Computed values

Formula & Space group & Case & Functional & Remark & Result \\
\hline
In-Ga-Zn oxide (amorphous, 1:3:6 metal atomic ratio) & - & Zn atom (neighbours O at 1.96, 1.98, 1.98 and 2.09 Å; nearest metal Zn at 2.71 Å; 2.54 Å from the defect) at an O vacancy (charge +2; the missing O was bonded to 2 Ga and 2 Zn; nearest metals Zn at 2.1 Å, Ga at 2.5 Å, Zn at 2.5 Å, Ga at 3.3 Å and Ga at 3.3 Å) & r2SCAN & not checked against measurements; a learned potential made the glass; includes a lasting rearrangement of the glass; without the cell's charged background, about 0.2 eV higher per unit of positive charge; with the core hole its sign may differ & Zn 1s XPS binding energy shift (initial-state approximation) referenced to the mean of all Zn sites in the defect-free film 0.75 eV; defect-induced initial-state shift in the Zn 1s binding energy of the same atom 0.78 eV \\
silanol-terminated SiO2 (α-cristobalite, (101) face) with 4.9 single ≡Si–OH sites per nm² & - & Zr atom (in C9H24N3O3Zr; bonded to 3 N, and to 2 O of the surface) of the adsorbed product of the step O-Zr(NEtMe)3* + O3 → O-Zr(NEtMe)2(NMeCHMe-OOOH)* (earlier: Zr(NEtMe)4 binds at O-H and loses NEtMe as HNEtMe), at a coverage of 0.61/nm² & PBEsol ΔSCF on r2SCAN+rVV10 geometries & not checked against measurements; the product may have lower forms; less sure for a transition metal in a compound & core-level Zr 3d5/2 binding-energy shift (relative to Zr bonded to 4 N in gaseous Zr(NEtMe)4) 0.81 eV \\
SiC & P63mc, no. 186 & substitutional Ni on the Si site at the Si-core vacancy-type Frank partial, polytype 4H, Burgers vector b = 1/4[0001], line sense ⟨11-20⟩, fault lying in (0001), best core structure located, defects 12.3 Å apart along the core & dielectric-dependent r2SCAN hybrid on r2SCAN geometries & the same calculation in r2SCAN missed its lab check in Si; the clean core has a lower form, which was corrected for & binding energy to the dislocation in charge state -1 (positive = attractive) 2.26 eV \\
a-GaZnO (Ga:Zn = 2:1) & - & Ga atom (neighbours O at 1.80, 1.81 and 1.86 Å; H at 1.61 Å; nearest metal Ga at 3.04 Å; 1.61 Å from the defect) at an O vacancy holding one H (charge +1; as H on metal; the missing O was bonded to 3 Ga; nearest metals Ga at 1.7 Å, Ga at 2.1 Å, Ga at 3.0 Å, Ga at 3.0 Å and Zn at 3.1 Å) & LAK on r2SCAN geometries & such values missed their lab check; a learned potential made the glass; the sign means little, as η is near 1 & ⁷¹Ga C_Q 11.7 MHz; asymmetry η_Q of the quadrupole coupling tensor 0.96 \\
cleavage of the Si–N bond of the silicon nitride cluster model SiF3-NHSiH3 by HF in aqueous solution & - & 6 additional explicit H₂O, etchant at 1 mol L⁻¹, associative reaction path & PBE0-D3(BJ)/SMD//B3LYP-D4 & this method missed its lab check & G_rel of the 3rd intermediate (adduct, T = 25 °C, zero at isolated reactants) -44.4 kJ mol⁻¹; ΔG‡ of TS4 measured from the separated reactants at 25 °C (Si–N scission and H transfer) -8.3 kJ mol⁻¹; ΔG of the product complex vs. separated reactants (25 °C) -48.6 kJ mol⁻¹ \\
gas-phase formation of BI2CH3 and CH4 from BI(CH3)2 and HI by protonolysis & - & - & transition-state theory with Eckart tunneling on ωB97M-V//ωB97X-D3(BJ) & this method missed its lab check on rates & log10 of the reaction efficiency k/k_coll at 100 °C in the high-pressure limit -18.6; log10 of the reaction efficiency k/k_coll at 200 °C in the high-pressure limit -15.6; log10 of the reaction efficiency k/k_coll at 300 °C in the high-pressure limit -13.7; log10 of the reaction efficiency k/k_coll at 400 °C in the high-pressure limit -12.2 \\
near-interfacial interstitial C in a stack of nitrided SiO2 on the polar faces of 4H-SiC & - & 0.6 Å into the amorphous SiO2 from interface 2, the C face, (000-1), of 4H-SiC against nitrided SiO2, bonded to 1 C + 3 Si at charge +2, bonded to 1 C + 2 Si at charge -4, Fermi level at the VBM of 4H-SiC, against graphite & HISS & one site in one model; includes a wider rearrangement of the stack; not checked against measurements & formation energy for a defect charge of 0 2.30 eV \\
a-In2O3 & - & O atom (bonded to 3 In; 2.95 Å from the defect) at two interstitial H from a split H2 (charge 0; as one H on metal and a hydroxyl; the metals nearest to either H are In at 1.7 Å, In at 2.7 Å, In at 2.8 Å, In at 2.9 Å and In at 3.2 Å) & LAK on r2SCAN geometries & such values missed their lab check; a learned potential made the glass; includes a lasting rearrangement of the glass & ¹⁷O QCC (C_Q) 4.23 MHz \\
hydroxylated hexagonal La2O3(0001) surface with 10.0 OH/nm² & - & reaction O-H* + O-Ti(NMe2)3* → (O)2Ti(NMe2)2* + HNMe2 (later ligand exchange; following O-H* + Ti(NMe2)4 → O-Ti(NMe2)3* + HNMe2; the grafted Ti is bonded to one O and one OH of the surface), surface supercell of 1.20 nm² & HSE06-D3(BJ)//r2SCAN+rVV10 & not checked against measurements; includes a rearrangement after desorption; other bonds change too & E_des (product) -0.14 eV \\
WC & P-6m2, no. 187 & suspended (10-10)-oriented film, 3.03 nm in thickness,, 24 atomic planes, top and bottom surfaces differ, upper one terminated by C & r2SCAN & magnetic here, unlike the bulk, perhaps spuriously; functionals differ widely on its moments; another spin state competes & maximum atomic magnetic moment 0.20 Bohr magnetons; lowest signed atom-resolved magnetic moment (positive along the largest moment) -0.08 Bohr magnetons; summed site magnetic moments Σm_i per 24-atom cell 0.11 Bohr magnetons \\
HfO2 & Pca21 & C on O's site next to Zr on Hf's site, charge -1, spin 1/2, on the O site with 4 Hf at a mean 2.18 Å, about C1 symmetry, nucleus: O with 3 Hf at 2.14 to 2.22 Å and 1 Zr at 2.27 Å, 2.53 Å from the atom with the most spin & HSE06 & this charge is never the stable one; the electron may be partly the host's own & net p-electron spin within the atom's projector augmented-wave sphere 0.041 electrons \\
monoclinic ZrO2 & P21/c & Ir on Zr's site, net spin 2 μB at charge +1 and 1 μB at charge 0 & HSE06 & the spin is unsure; the host also self-traps holes; such values missed their lab check & FWHM at 0 K of the luminescence from hole capture by a centre of charge 0 0.49 eV \\